Computed values

When single-layer WSe$_{2}$ stacked on polar single-layer In$_{2}$S$_{3}$ with the α-In$_{2}$Se$_{3}$ structure (change from polarization away from WSe$_{2}$ to polarization toward it, 2×2 on √3×√3R30°, polar layer strained) is calculated with optB86b-vdW (remark: not checked against measurements; rough, as the gap is nearly or fully closed), the change in the electrostatic potential step (vacuum above minus below) is 2.483 V. We ran optB86b-vdW on single-layer HfSe$_{2}$ stacked on polar single-layer Ga$_{2}$Se$_{3}$ with the α-In$_{2}$Se$_{3}$ structure (1×1 on 1×1 supercell, polar layer strained to match, on reversing its polarization from pointing away from HfSe$_{2}$ to pointing toward it) (remark: not checked against measurements; rough, as the gap is nearly or fully closed) and found that its change in the electrostatic potential step (vacuum above minus below) is 1.953 V.